Task: estimate the DFT-PBE result for Al₆P₅As (#25).
Answer: harmonic average of the effective mass of holes over crystal directions 0.435 m₀

Q: What does DFT-PBEsol give for ordered Sn₀.₂₅Ge₀.₅Si₀.₂₅O₂ (#10)?
A: The harmonic average of the effective mass of holes over crystal directions is 1.396 m₀, the VRH shear modulus G is 127.9 GPa, the Hill Young's modulus E_H is 324.1 GPa, the Poisson's ratio (Hill) is 0.267 and the v_L (polycrystal) is 8.186 km/s.

Q: What does DFT (LDA) give for GaScYN₃ (#156)?
A: The harmonic average of the effective mass of holes over crystal directions is 0.606 m₀.

Task: estimate the DFT-PBE result for hexagonal diamond Si (#194) (+0.5% equibiaxial strain in (10-10)).
Answer: harmonic average of the effective mass of holes over crystal directions 0.259 m₀, energy difference ΔE with respect to the unstrained lattice 0.652 meV/atom and mean in-plane normal stress in the tension-positive convention 1.023 GPa
In experiments on unstrained Si (phase not stated), the hole mass is 0.16 m_e (lowest hole mass).

Q: What does DFT-PBEsol give for Ta₂O₅ (#25) (-1.5% [010] uniaxial strain)?
A: The harmonic average of the effective mass of holes over crystal directions is 1.852 m₀, the energy difference ΔE with respect to the unstrained lattice is 2.369 meV/atom and the uniaxial stress (+ tensile, − compressive) is -3.840 GPa.

Q: What does DFT-PBE give for YSc2In2N5 (Immm) (+2% biaxial strain in the (100) plane, other dimensions held)?
A: The harmonic average of the effective mass of holes over crystal directions is 0.449 m₀.

Q: What does WC give for MgO (+1% [111] uniaxial strain)?
A: The harmonic average of the effective mass of holes over crystal directions is 0.875 m₀.

Task: estimate the PBE+D4 result for Cu₂AuI₃ (#156) (+2.4% [11-20] uniaxial strain).
Answer: harmonic average of the effective mass of holes over crystal directions 0.318 m₀, energy difference ΔE with respect to the unstrained lattice 1.400 meV/atom and uniaxial stress (+ tensile, − compressive) 0.629 GPa